Computed values

According to r2SCAN, CdIrRhAl (space group F4̄3m, No. 216) has a cell volume per atom of 15 Å³/atom.
According to MACE-MPA-0 (machine-learned potential), TiRuIrSn (space group Imm2, No. 44) has a cell volume per atom of 16 Å³/atom.
According to vdW-DF3-opt2, Mg₂AlNb₆C₃ (space group Cm, No. 8) has a cell volume per atom of 15 Å³/atom.
According to PET-MAD-S 1.6 (machine-learned potential), Y₃ScTe₈ (space group C2, No. 5) has a cell volume per atom of 30 Å³/atom.